Computed values

| compound | space group | system | method | CQ(⁶⁷Zn) [MHz] | nuclear quadrupole coupling asymmetry η | atomic spin population (Voronoi partitioning) [electrons] | local s-channel spin population (PAW-sphere projection) [electrons] | p-projected spin magnetization within the atom's PAW sphere [electrons] | d-projected spin magnetization within the atom's PAW sphere [electrons] |
|---|---|---|---|---|---|---|---|---|---|
| wurtzite ZnO | P6₃mc, No. 186 | N_{O}-Cu_{Zn} associate, charge 0, spin 1, about C1 symmetry, nucleus: Zn with 1 N at 1.96 Å and 3 O at 1.97 to 2.00 Å, 3.16 Å from the atom with the most spin | DFT-HSE06 | -10.1 | 0.50 | 0.018 | -0.005 | -0.002 | 0.022 |